Relaxed structures from a DFT study of these cases:
- an O vacancy with 2 N in place of 2 O beside it near the interface of monoclinic HfO2(001) on amorphous SiO2
- an O vacancy near the interface of monoclinic HfO2(001) on amorphous SiO2

They can include metastable forms and reference structures, such as a clean host or a free molecule. Learned potentials proposed many of the starting structures, and made any amorphous part.

A periodic cell (Hf50N2O175Si39, charge +2), relaxed in r2SCAN:
266
Lattice="11.4649 0 0 0.1224 11.5557 0 0 0 26.6217" pbc="T T T"
O 0.532 4.078 0.028
O 10.48 1.835 0.08
O 2.876 8.642 0.065
O 7.936 8.848 0.114
O 3.439 11.318 0.084
O 1.177 6.73 0.195
O 6.123 4.165 0.316
O 2.774 2.292 0.502
O 9.645 5.284 0.543
O 0.584 9.305 0.485
O 7.441 0.255 0.618
O 5.469 7.017 0.721
Hf 5.669 11.399 0.663
Hf 3.559 6.782 0.9
Hf 9.993 9.014 0.954
Hf 0.771 2.236 1.191
Hf 7.745 4.493 1.233
Hf 9.118 0.787 1.376
Hf 4.702 3.186 1.375
Hf 2.393 10.094 1.522
Hf 0.128 5.584 1.559
Hf 6.82 7.99 1.663
O 1.177 0.311 1.764
O 8.291 2.685 1.808
O 3.602 4.913 1.752
O 5.846 9.727 1.89
O 10.628 7.357 2.003
O 5.462 1.45 2.373
O 10.119 10.691 2.391
O 0.9 3.774 2.522
O 7.74 6.164 2.465
O 3.275 8.352 2.553
O 10.801 1.751 2.72
O 8.606 8.666 2.724
O 6.291 4.022 2.844
O 1.648 6.271 2.832
O 3.84 10.963 2.775
O 3.517 2.846 3.217
O 10.316 5.116 3.229
O 8.132 0.553 3.283
O 1.228 9.732 3.256
O 5.864 7.565 3.482
Hf 0.319 11.554 3.621
Hf 7.137 2.284 3.675
Hf 2.612 4.621 3.671
Hf 9.486 6.963 3.694
Hf 4.819 9.342 3.726
Hf 3.973 1.052 4.006
Hf 10.84 3.353 4.12
Hf 1.758 7.936 4.103
Hf 8.654 10.295 4.075
Hf 6.312 5.689 4.165
O 1.929 0.779 4.404
O 8.837 3.047 4.509
O 4.314 5.369 4.497
O 6.641 10.014 4.461
O 11.216 7.555 4.569
O 5.858 1.305 5.046
O 10.53 10.543 5.039
O 1.286 3.638 5.08
O 8.206 5.92 5.13
O 3.633 8.239 5.16
O 11.127 1.46 5.315
O 4.357 10.715 5.35
O 6.592 3.779 5.446
O 2.056 6.083 5.415
O 8.929 8.375 5.384
O 3.591 2.067 5.894
O 1.35 8.993 5.913
O 8.264 11.276 5.935
O 10.48 4.38 5.954
O 5.943 6.61 6.057
Hf 1.583 1.741 6.232
Hf 10.836 8.63 6.318
Hf 6.27 10.944 6.28
Hf 8.476 4.047 6.353
Hf 3.922 6.358 6.357
Hf 9.885 0.412 6.675
Hf 5.307 2.729 6.718
Hf 0.753 5.085 6.739
Hf 3.09 9.652 6.724
Hf 7.688 7.335 6.782
O 8.909 2.203 7.115
O 6.694 9.107 7.13
O 2.154 11.462 7.06
O 4.394 4.543 7.176
O 11.308 6.881 7.24
O 10.867 10.284 7.647
O 6.195 1.032 7.676
O 1.651 3.378 7.681
O 8.553 5.652 7.795
O 3.984 7.958 7.784
O 0.096 1.304 7.896
O 4.763 10.509 7.939
O 2.437 5.931 8.044
O 7.019 3.599 8.133
O 9.326 8.201 8.05
O 8.818 0.072 8.541
O 1.981 9.302 8.521
O 4.237 2.404 8.552
O 11.132 4.731 8.571
O 6.63 7.003 8.733
Hf 1.063 11.124 8.84
Hf 7.916 1.844 8.923
Hf 3.341 4.23 8.947
Hf 5.628 8.784 8.935
Hf 10.209 6.517 9.053
Hf 0.183 2.923 9.245
Hf 4.692 0.565 9.253
Hf 2.455 7.551 9.433
Hf 9.371 9.819 9.356
Hf 7.123 5.202 9.498
O 2.689 0.198 9.734
O 9.653 2.517 9.747
O 7.351 9.556 9.741
O 5.099 4.815 9.951
O 0.506 7.085 9.953
O 11.239 10.155 10.202
O 6.547 0.836 10.277
O 2.04 3.175 10.257
O 8.978 5.411 10.443
O 4.368 7.75 10.445
O 0.405 1.06 10.488
O 5.05 10.208 10.531
O 2.818 5.626 10.634
O 9.646 7.953 10.739
O 7.415 3.27 10.842
O 4.287 1.582 11.086
O 11.335 3.975 11.134
O 2.043 8.855 11.151
O 8.944 10.962 11.2
Hf 2.256 1.404 11.383
Hf 9.436 3.554 11.546
O 6.685 6.143 11.533
Hf 4.689 5.963 11.61
Hf 7.03 10.442 11.554
Hf 11.524 8.167 11.749
Hf 6.021 2.183 11.807
Hf 10.792 11.468 11.823
Hf 3.718 9.516 11.922
Hf 1.545 4.683 12.067
Hf 8.36 7.039 12.365
O 7.451 8.772 12.392
O 2.673 11.239 12.537
O 5.111 3.85 12.635
O 1.447 6.863 12.682
O 10.962 9.743 12.729
N 9.836 1.737 12.791
O 2.568 2.999 12.797
N 1.224 0.298 12.966
O 7.248 1.067 12.995
O 5.408 10.72 12.992
O 10.402 6.838 13.065
O 3.945 7.86 13.065
O 9.161 4.683 13.193
O 3.356 5.463 13.275
Si 3.975 3.148 13.611
O 0.364 4.662 13.62
O 4.681 1.617 13.673
Si 2.736 6.923 13.669
Si 8.581 1.514 13.803
Si 10.442 5.403 13.953
Si 5.039 0.101 14.292
O 1.719 9.652 14.34
O 8.128 6.948 14.357
Si 1.028 11.145 14.514
O 10.924 11.036 14.976
O 3.771 3.547 15.114
O 2.339 7.296 15.195
O 4.038 10.945 15.168
O 6.243 0.297 15.337
O 8.287 1.783 15.354
O 9.051 9.159 15.47
O 10.337 5.274 15.559
Si 1.689 8.705 15.682
O 1.634 0.295 15.785
Si 8.314 7.712 15.758
Si 10.415 9.828 15.996
O 0.124 8.694 16.064
Si 6.899 1.446 16.258
O 5.994 2.79 16.333
O 6.869 7.907 16.422
Si 3.026 11.047 16.424
Si 4.59 3.62 16.503
O 4.802 5.192 16.748
O 2.555 9.526 16.789
O 9.167 6.983 16.953
Si 10.305 5.84 17.083
O 10.216 10.479 17.438
O 0.278 6.474 17.474
O 3.529 0.319 17.638
O 3.598 2.972 17.576
O 4.656 7.732 17.641
O 7.165 0.851 17.722
Si 6.159 8.35 17.793
O 6.35 9.947 17.848
Si 4.282 6.177 17.936
O 2.711 6.011 18.17
O 10.024 4.746 18.277
Si 3.138 1.694 18.438
O 1.554 1.682 18.701
Si 7.033 11.121 18.73
Si 1.263 6.377 18.756
Si 10.08 10.653 19.039
O 5.105 5.667 19.223
O 6.728 7.739 19.196
O 8.486 10.747 19.35
O 10.764 0.423 19.451
O 1.339 7.772 19.544
Si 10.755 4.423 19.732
O 0.694 5.233 19.739
O 4.009 1.759 19.773
O 10.769 9.415 19.823
Si 0.429 1.494 19.865
O 5.948 11.385 19.886
O 11.088 2.874 19.984
Si 6.229 6.461 20.064
O 7.477 5.498 20.35
Si 0.736 8.953 20.445
O 1.829 10.163 20.436
Si 4.848 0.784 20.746
O 9.863 4.875 21.002
O 1.216 1.027 21.222
O 5.504 6.826 21.477
O 5.893 1.686 21.567
Si 8.383 5.024 21.604
Si 2.21 11.246 21.6
O 3.82 11.537 21.593
O 5.263 4.186 21.955
O 0.533 8.498 21.993
O 7.789 3.598 22.166
Si 6.288 3.005 22.391
Si 5.053 5.687 22.541
O 8.324 6.183 22.758
O 1.705 10.599 23.02
O 3.551 5.803 23.062
Si 0.732 9.316 23.379
O 6.08 2.512 23.931
O 5.993 5.805 23.856
O 10.762 9.783 23.94
Si 7.378 6.583 24.028
O 10.128 0.682 24.307
O 1.684 4.711 24.33
O 7.097 8.147 24.277
O 11.242 2.972 24.388
Si 3.207 5.172 24.522
O 8.267 10.403 24.491
O 3.541 1.418 24.577
O 1.322 8.375 24.56
O 10.669 5.476 24.75
Si 9.8 10.751 24.783
Si 4.806 2.435 24.899
O 4.107 3.88 24.934
Si 0.319 4.353 25.037
Si 11.086 1.601 25.179
Si 7.264 9.407 25.291
O 8.103 6.006 25.371
O 1.121 1.066 25.662
O 3.45 6.227 25.669
O 5.929 10.19 25.716
Si 9.664 6.192 25.785
Si 2.756 1.088 25.959
O 10.125 7.703 26.007
Si 1.377 8.208 26.161
O 5.207 1.827 26.374
O 9.965 10.762 26.408

A periodic cell (Hf50N2O175Si39, charge +2, net moment 2 μB), relaxed in r2SCAN:
266
Lattice="11.4649 0 0 0.1224 11.5557 0 0 0 26.6217" pbc="T T T"
O 0.543 4.075 0.047
O 10.5 1.837 0.1
O 2.909 8.634 0.089
O 7.966 8.842 0.117
O 3.463 11.318 0.088
O 1.197 6.728 0.216
O 6.176 4.152 0.325
O 2.805 2.294 0.509
O 9.672 5.297 0.543
O 0.618 9.31 0.507
O 7.471 0.267 0.614
O 5.501 7.016 0.74
Hf 5.703 11.402 0.662
Hf 3.592 6.781 0.939
Hf 10.027 9.015 0.968
Hf 0.799 2.239 1.203
Hf 7.789 4.495 1.249
Hf 9.148 0.784 1.386
Hf 4.742 3.179 1.366
Hf 2.433 10.099 1.534
Hf 0.16 5.583 1.571
Hf 6.859 7.991 1.67
O 1.214 0.315 1.772
O 8.341 2.692 1.831
O 3.657 4.907 1.77
O 5.895 9.734 1.9
O 10.669 7.36 2.018
O 5.503 1.458 2.367
O 10.161 10.697 2.406
O 0.944 3.78 2.535
O 7.783 6.172 2.476
O 3.323 8.363 2.571
O 10.842 1.757 2.736
O 8.648 8.672 2.734
O 1.705 6.276 2.831
O 3.887 10.972 2.776
O 6.342 4.028 2.86
O 3.564 2.85 3.219
O 10.347 5.115 3.235
O 8.162 0.554 3.28
O 1.273 9.738 3.267
O 5.909 7.574 3.492
Hf 0.247 0.007 3.631
Hf 7.194 2.296 3.686
Hf 2.666 4.624 3.676
Hf 9.533 6.972 3.706
Hf 4.875 9.355 3.732
Hf 4.023 1.061 4.005
Hf 10.891 3.361 4.134
Hf 1.811 7.941 4.109
Hf 8.709 10.307 4.082
Hf 6.362 5.699 4.175
O 1.979 0.796 4.404
O 8.892 3.032 4.547
O 4.366 5.376 4.508
O 6.698 10.018 4.477
O 11.268 7.551 4.582
O 5.906 1.323 5.047
O 10.583 10.554 5.046
O 1.337 3.649 5.091
O 8.258 5.934 5.138
O 3.688 8.251 5.165
O 11.183 1.474 5.327
O 4.416 10.732 5.348
O 2.109 6.095 5.422
O 8.989 8.392 5.396
O 6.656 3.799 5.467
O 3.644 2.085 5.896
O 1.406 9.001 5.911
O 8.321 11.331 5.924
O 10.537 4.413 5.957
O 5.996 6.638 6.058
Hf 1.638 1.755 6.238
Hf 10.9 8.644 6.322
Hf 6.331 10.97 6.281
Hf 8.538 4.069 6.375
Hf 3.976 6.377 6.364
Hf 9.946 0.428 6.686
Hf 5.357 2.751 6.718
Hf 0.813 5.1 6.747
Hf 3.151 9.665 6.717
Hf 7.742 7.351 6.785
O 2.197 11.465 7.034
O 6.779 9.144 7.145
O 9.036 2.256 7.193
O 4.458 4.571 7.182
O 11.385 6.902 7.269
O 10.92 10.3 7.638
O 6.27 1.065 7.678
O 1.704 3.398 7.688
O 8.614 5.681 7.796
O 4.046 7.98 7.787
O 0.159 1.317 7.911
O 4.829 10.537 7.93
O 2.489 5.95 8.051
O 9.392 8.205 8.069
O 7.102 3.619 8.159
O 8.849 0.074 8.527
O 4.307 2.438 8.539
O 2.037 9.315 8.504
O 11.172 4.743 8.591
O 6.679 7.027 8.716
Hf 1.146 11.131 8.835
Hf 7.992 1.863 8.95
Hf 5.696 8.817 8.935
Hf 3.406 4.252 8.96
Hf 10.296 6.553 9.071
Hf 4.765 0.603 9.243
Hf 0.269 2.941 9.266
Hf 9.42 9.826 9.348
Hf 2.532 7.579 9.444
Hf 7.174 5.246 9.496
O 2.773 0.262 9.669
O 7.418 9.53 9.783
O 9.749 2.339 9.944
O 5.169 4.846 9.963
O 0.556 7.18 10.006
O 11.255 10.237 10.188
O 6.619 0.876 10.289
O 2.096 3.219 10.263
O 9.043 5.458 10.421
O 4.446 7.766 10.432
O 0.554 1.096 10.456
O 5.139 10.249 10.522
O 2.891 5.656 10.615
O 9.755 8.053 10.81
O 7.478 3.325 10.864
O 4.369 1.668 11.05
O 11.367 3.993 11.131
O 2.121 8.925 11.107
O 8.958 11.035 11.162
Hf 2.375 1.324 11.449
O 6.759 6.211 11.541
Hf 10.544 0.316 11.605
Hf 9.457 3.685 11.577
Hf 4.759 6.001 11.622
Hf 7.065 10.475 11.578
Hf 0.183 8.357 11.749
Hf 6.082 2.21 11.822
Hf 3.823 9.553 11.933
Hf 1.616 4.685 12.01
Hf 8.431 7.102 12.43
O 2.914 11.228 12.401
O 1.5 6.904 12.549
O 7.573 8.852 12.463
O 5.182 3.885 12.655
O 11.252 10.27 12.674
O 2.623 2.999 12.787
N 9.734 1.887 12.864
O 7.251 0.982 13.014
O 5.49 10.681 13.022
N 0.805 0.774 13.13
O 3.979 7.842 13.071
O 9.287 4.916 13.151
O 3.366 5.455 13.237
O 10.496 7.096 13.19
O 4.732 1.639 13.635
Si 4.023 3.18 13.605
O 0.444 4.795 13.579
Si 2.735 6.919 13.612
Si 8.522 1.486 13.881
Si 10.571 5.589 13.965
O 1.466 9.45 14.119
Si 0.571 10.901 14.167
Si 4.986 0.098 14.263
O 8.066 6.933 14.385
O 10.56 10.851 14.947
O 3.868 10.967 14.979
O 3.804 3.554 15.11
O 2.233 7.215 15.123
O 1.298 0.067 15.448
O 6.1 0.282 15.407
O 8.174 1.76 15.412
Si 1.52 8.617 15.544
O 10.452 5.386 15.559
O 8.84 9.051 15.757
Si 8.139 7.579 15.855
O 11.434 8.577 15.984
Si 10.261 9.716 16.082
Si 2.749 11.022 16.144
Si 6.795 1.401 16.334
O 6.657 7.742 16.442
O 5.909 2.749 16.47
Si 4.509 3.6 16.56
O 2.412 9.484 16.579
O 4.733 5.163 16.842
O 8.932 6.747 17.017
Si 10.23 5.794 17.121
O 3.205 0.338 17.351
O 10.296 10.401 17.519
O 3.427 2.963 17.555
O 0.078 6.58 17.645
O 4.478 7.726 17.695
O 7.121 0.769 17.768
Si 6 8.302 17.799
O 6.275 9.889 17.817
Si 4.133 6.161 17.983
O 2.555 5.96 18.111
O 10.031 4.594 18.224
Si 2.963 1.619 18.318
O 1.407 1.643 18.709
Si 6.992 11.012 18.742
Si 1.166 6.352 18.818
Si 10.054 10.556 19.105
O 6.591 7.723 19.204
O 4.904 5.701 19.322
O 8.444 10.6 19.336
O 10.671 0.346 19.575
O 3.938 1.52 19.575
Si 10.699 4.346 19.722
O 1.361 7.702 19.659
O 0.638 5.154 19.758
Si 0.341 1.437 19.92
O 10.746 9.325 19.897
O 5.942 11.262 19.936
O 10.995 2.81 20.067
Si 6.105 6.459 20.091
O 7.354 5.478 20.319
Si 0.728 8.901 20.511
O 1.796 10.132 20.473
Si 4.792 0.714 20.672
O 9.766 4.875 20.928
O 1.185 1 21.251
O 5.778 1.746 21.412
Si 8.296 5.008 21.548
O 5.476 6.854 21.538
Si 2.187 11.226 21.623
O 3.792 11.528 21.602
O 5.205 4.214 21.983
O 7.721 3.572 22.102
O 0.538 8.463 22.062
Si 6.215 2.992 22.32
Si 5.031 5.709 22.593
O 8.277 6.156 22.715
O 3.536 5.835 23.125
O 1.707 10.588 23.055
Si 0.747 9.303 23.425
O 6.04 2.429 23.842
O 5.99 5.809 23.897
Si 7.387 6.575 24.018
O 10.778 9.77 23.988
O 10.146 0.677 24.323
O 7.126 8.144 24.273
O 11.229 2.976 24.408
O 1.718 4.648 24.362
O 8.285 10.406 24.507
O 3.531 1.411 24.576
Si 3.225 5.15 24.564
O 1.355 8.367 24.595
O 10.719 5.497 24.758
Si 9.815 10.751 24.807
Si 4.816 2.405 24.872
O 4.157 3.868 24.937
Si 0.334 4.345 25.054
Si 11.096 1.602 25.196
O 8.148 6.008 25.344
Si 7.287 9.396 25.296
O 1.134 1.077 25.683
O 3.461 6.186 25.728
O 5.953 10.177 25.728
Si 9.698 6.204 25.783
Si 2.771 1.087 25.97
O 10.158 7.712 26.021
Si 1.408 8.205 26.191
O 5.237 1.815 26.35
O 9.985 10.767 26.432

A periodic cell (Hf50N2O175Si39, charge -1, net moment 1 μB), relaxed in r2SCAN:
266
Lattice="11.4649 0 0 0.1224 11.5557 0 0 0 26.6217" pbc="T T T"
O 0.522 4.089 0.047
O 10.481 1.839 0.091
O 2.866 8.655 0.089
O 7.925 8.848 0.106
O 3.442 11.329 0.086
O 1.16 6.741 0.2
O 6.14 4.178 0.291
O 2.767 2.306 0.509
O 9.638 5.305 0.525
O 0.575 9.322 0.515
O 7.441 0.255 0.623
Hf 5.665 11.413 0.7
O 5.436 7.027 0.759
Hf 3.525 6.792 0.962
Hf 9.98 9.031 0.978
Hf 0.767 2.244 1.218
Hf 7.747 4.503 1.233
Hf 9.111 0.801 1.403
Hf 4.721 3.207 1.392
Hf 0.125 5.595 1.586
Hf 2.399 10.111 1.555
O 3.599 4.905 1.741
Hf 6.811 7.997 1.678
O 1.181 0.326 1.765
O 8.296 2.698 1.791
O 5.848 9.74 1.887
O 10.619 7.366 1.989
O 5.469 1.456 2.364
O 7.739 6.178 2.449
O 10.122 10.703 2.391
O 0.908 3.783 2.538
O 3.285 8.37 2.564
O 10.801 1.763 2.725
O 8.604 8.686 2.717
O 6.286 4.033 2.81
O 1.679 6.291 2.809
O 3.857 10.984 2.769
O 3.549 2.872 3.236
O 10.33 5.138 3.23
O 8.141 0.58 3.289
O 1.246 9.757 3.275
O 5.888 7.6 3.496
Hf 0.201 0.021 3.653
Hf 7.134 2.313 3.692
Hf 2.613 4.635 3.701
Hf 9.489 6.992 3.711
Hf 4.834 9.37 3.756
Hf 3.971 1.068 4.038
Hf 1.772 7.95 4.139
Hf 8.652 10.317 4.107
Hf 10.854 3.368 4.154
Hf 6.313 5.701 4.171
O 1.932 0.808 4.392
O 8.847 3.071 4.478
O 4.314 5.412 4.46
O 11.223 7.588 4.547
O 6.643 10.059 4.453
O 5.867 1.331 5.042
O 10.545 10.567 5.042
O 1.31 3.652 5.096
O 8.217 5.948 5.097
O 3.649 8.27 5.157
O 11.139 1.484 5.312
O 4.366 10.749 5.346
O 6.591 3.796 5.371
O 2.06 6.097 5.407
O 8.944 8.408 5.359
O 3.594 2.051 5.911
O 1.364 8.982 5.928
O 8.274 11.296 5.938
O 10.495 4.388 5.954
O 5.952 6.599 6.042
Hf 1.585 1.748 6.279
Hf 8.471 4.071 6.341
Hf 10.845 8.651 6.341
Hf 6.265 10.989 6.32
Hf 3.922 6.368 6.382
Hf 9.898 0.436 6.716
Hf 5.317 2.761 6.734
Hf 0.769 5.078 6.792
Hf 7.692 7.369 6.782
Hf 3.113 9.673 6.76
O 2.13 11.456 7.023
O 8.934 2.237 7.09
O 4.359 4.543 7.128
O 6.703 9.143 7.08
O 11.312 6.877 7.203
O 10.885 10.294 7.647
O 6.219 1.067 7.683
O 1.659 3.361 7.707
O 8.571 5.674 7.738
O 4.005 7.962 7.757
O 0.101 1.315 7.896
O 4.779 10.544 7.939
O 7.009 3.652 7.969
O 2.442 5.925 8.038
O 9.349 8.225 8.018
O 8.847 0.11 8.539
O 2.031 9.321 8.529
O 4.296 2.462 8.56
O 11.155 4.729 8.604
O 6.653 7.064 8.65
Hf 7.899 1.899 8.909
Hf 5.657 8.836 8.935
Hf 1.094 11.145 8.876
Hf 3.32 4.22 8.993
Hf 10.231 6.549 9.041
Hf 0.194 2.894 9.347
Hf 4.694 0.648 9.385
Hf 7.071 5.236 9.411
Hf 9.381 9.852 9.383
Hf 2.5 7.559 9.46
O 2.701 0.3 9.659
O 7.4 9.53 9.712
O 9.645 2.518 9.764
O 5.075 4.941 9.84
O 0.532 7.09 9.893
O 11.29 10.107 10.211
O 6.675 0.847 10.307
O 2.043 3.168 10.311
O 8.926 5.506 10.359
O 4.438 7.746 10.38
O 0.413 0.991 10.455
O 7.294 3.386 10.509
O 5.147 10.238 10.513
O 2.831 5.598 10.658
O 9.703 7.94 10.716
O 4.406 1.592 11.147
O 2.103 8.768 11.133
O 11.289 3.877 11.223
O 8.948 10.955 11.18
Hf 9.259 3.727 11.45
O 6.71 6.131 11.505
Hf 2.219 1.214 11.596
Hf 4.725 5.919 11.647
Hf 7.036 10.406 11.618
Hf 0.133 8.182 11.715
Hf 6.338 2.156 11.888
Hf 3.863 9.453 11.901
Hf 10.812 11.418 11.851
Hf 1.589 4.56 12.074
O 3.011 11.115 12.269
Hf 8.431 7.01 12.35
O 7.511 8.719 12.368
O 5.192 3.86 12.563
O 1.468 6.797 12.601
N 8.348 2.419 12.68
O 10.99 9.72 12.728
O 2.662 2.904 12.83
O 4.026 7.668 12.978
O 7.035 0.387 13.141
N 0.614 0.784 13.07
O 9.259 4.965 13.056
O 5.388 10.354 13.124
O 10.493 7.022 13.162
O 3.322 5.365 13.305
Si 4.119 3.07 13.54
O 4.958 1.613 13.636
O 0.407 4.696 13.638
Si 2.739 6.863 13.599
Si 8.383 1.192 13.794
Si 10.533 5.528 13.918
Si 5.172 0.017 14.217
O 8.077 6.935 14.347
O 1.596 9.916 14.263
Si 0.824 11.418 14.455
O 2.321 7.46 15.045
O 3.904 11.227 14.963
O 3.907 3.462 15.058
O 10.804 11.058 15.108
O 8.124 1.599 15.373
O 10.363 5.345 15.526
Si 1.652 8.878 15.507
O 9.009 9.111 15.52
O 6.098 0.11 15.55
Si 8.242 7.684 15.743
O 1.507 0.468 15.766
O 0.126 8.691 16.003
Si 10.382 9.79 16.018
Si 2.946 11.2 16.238
Si 6.831 1.306 16.336
O 6.784 7.9 16.394
O 5.944 2.668 16.517
Si 4.576 3.549 16.507
O 2.557 9.651 16.623
O 4.776 5.132 16.77
O 9.03 6.909 16.969
Si 10.237 5.843 17.056
O 3.481 0.356 17.53
O 0.151 6.543 17.539
O 10.169 10.298 17.529
O 3.471 3.007 17.55
O 4.587 7.681 17.647
O 7.162 0.767 17.828
Si 6.092 8.299 17.778
Si 4.201 6.125 17.917
O 6.298 9.88 17.937
O 2.619 5.985 18.106
O 9.992 4.693 18.221
Si 3.081 1.68 18.371
O 1.507 1.641 18.712
Si 1.198 6.369 18.746
Si 7.006 11.044 18.803
Si 10.036 10.565 19.096
O 6.676 7.643 19.161
O 4.961 5.636 19.261
O 10.709 0.363 19.466
O 8.448 10.648 19.451
O 1.339 7.726 19.602
O 3.986 1.713 19.698
Si 10.705 4.384 19.676
O 0.644 5.194 19.713
Si 0.368 1.452 19.848
O 10.747 9.37 19.938
O 11.022 2.835 19.961
Si 6.141 6.403 20.044
O 5.921 11.319 19.971
O 7.374 5.416 20.328
Si 0.736 8.913 20.491
O 1.815 10.136 20.466
Si 4.802 0.779 20.721
O 9.797 4.852 20.94
O 1.144 1.008 21.225
O 5.827 1.717 21.534
O 5.472 6.82 21.475
O 3.645 0.02 21.604
Si 8.328 5.004 21.564
Si 2.168 11.252 21.606
O 5.219 4.198 21.995
O 0.569 8.46 22.046
O 7.751 3.588 22.171
Si 6.244 3.004 22.389
Si 5.029 5.707 22.566
O 8.287 6.191 22.694
O 1.681 10.613 23.038
O 3.536 5.842 23.104
Si 0.725 9.322 23.406
O 6.06 2.488 23.922
O 5.991 5.839 23.861
O 10.741 9.789 23.928
Si 7.385 6.611 23.995
O 10.132 0.69 24.313
O 7.104 8.176 24.254
O 11.229 2.985 24.409
O 1.695 4.69 24.355
O 8.258 10.425 24.494
O 3.526 1.442 24.589
Si 3.205 5.19 24.562
O 1.316 8.404 24.597
O 10.694 5.503 24.751
Si 9.794 10.759 24.79
Si 4.8 2.444 24.912
O 4.127 3.902 24.93
Si 0.319 4.362 25.06
Si 11.085 1.608 25.196
O 8.133 6.031 25.316
Si 7.256 9.425 25.297
O 1.12 1.067 25.657
O 3.435 6.237 25.711
O 5.923 10.208 25.719
Si 9.678 6.223 25.779
Si 2.751 1.099 25.977
O 10.129 7.734 25.996
Si 1.365 8.227 26.197
O 5.206 1.841 26.38
O 9.966 10.765 26.406
